Calculated properties

As on O's site in monoclinic ZrO2 [P21/c] (charge 0, spin 1/2, on the O site with 3 Zr at a mean 2.09 Å, about C1 symmetry, nucleus: Zr with 6 O at 2.07 to 2.29 Å and 1 As at 2.53 Å, 2.53 Å from the atom with the most spin) was studied in DD-PBE0 on HSE06 geometries (remark: this charge is never the stable one; the isotropic part is numerically unsure by about 3 MHz; the isotropic part lacks core polarization), where its isotropic ⁹¹Zr HFCC equals -49.6 MHz.